Formula	System	Method	Remark	lg θeq for molecular adsorption at 250 °C, with no reactions considered
methylated amorphous SiO2 (a model of SiOCH), with 2.8 Si-CH3 and 1.4 OH per nm²	Co(CO)3(NO) adsorbed, 1.45 nm² cell, gas at 10 Pa	transition-state theory on HSE06-D3(BJ)//r²SCAN+rVV10	not checked against measurements; its electronic state is in doubt; one patch of a glass that a learned potential made; the slab may have a lower form	-8.2
bare Ru(0001) surface	HfCl4 adsorbed on a full inhibitor layer of butylamine (bound by BuNH2 → C4H10N* + ½ H2; 2.5 per nm²), less one molecule per cell,, 1.57 nm² cell, gas at 10 Pa	transition-state theory on optB88-vdW//r²SCAN+rVV10	not checked against measurements; with estimated vibrations	0.0
amorphous Si3N4 with 4.3 NH2 and 4.3 NH per nm²	RuO4 adsorbed on a full inhibitor layer of octylphosphonic acid (bound by OctPO3H2 + NH2* → PC8H18O3* + NH3; 4.3 per nm²), 1.16 nm² cell, gas at 10 Pa	transition-state theory on rev-vdW-DF2//r²SCAN+rVV10	not checked against measurements; one patch of a glass that a learned potential made; the slab has a lower form; with estimated vibrations	-9.5
amorphous Al2O3 with 7.2 OH per nm²	bis(tert-butylimido)bis(dimethylamido)molybdenum adsorbed on a full inhibitor layer of butylphosphonic acid (bound by BuPO3H2 + OH* → PC4H10O3* + H2O; 5.4 per nm²), 1.11 nm² cell, gas at 10 Pa	transition-state theory on ωB97M-V//r²SCAN+rVV10	not checked against measurements; crowded by its periodic images; one patch of a glass that a learned potential made; the reference layer relaxed to a lower form; the slab has a lower form; with estimated vibrations	-7.9
bare Mo(110) surface	tetrakis(dimethylamido)hafnium adsorbed on a full inhibitor layer of trimethoxy(propyl)silane (bound by Si(nPr)(OMe)3 → SiC5H13O2* + CH2O* + ½ H2; 2.0 per nm²), 1.54 nm² cell, gas at 10 Pa	transition-state theory on rev-vdW-DF2//r²SCAN+rVV10	not checked against measurements; with estimated vibrations	-9.8
amorphous HfO2 with 6.7 OH per nm²	trichloro(cyclopentadienyl)hafnium adsorbed, 1.19 nm² cell, gas at 10 Pa	transition-state theory on r²SCAN+rVV10	not checked against measurements; one patch of a glass that a learned potential made	0.0
bare TiN(100)	bis(ethylbenzene)molybdenum adsorbed on a full inhibitor layer of butanal (bound by butanal → C4H7O* + ½ H2; 5.6 per nm²), less one molecule per cell,, 1.78 nm² cell, gas at 10 Pa	transition-state theory on rev-vdW-DF2//r²SCAN+rVV10	not checked against measurements; with estimated vibrations	-8.0
bare W(110) surface	tetrakis(dimethylamido)hafnium adsorbed on a full inhibitor layer of hexafluoroacetylacetone (enol) (bound by Hhfac → C5HO2F6* + ½ H2; 2.0 per nm²), less one molecule per cell,, 1.48 nm² cell, gas at 10 Pa	transition-state theory on optB88-vdW//r²SCAN+rVV10	not checked against measurements; with estimated vibrations	-4.7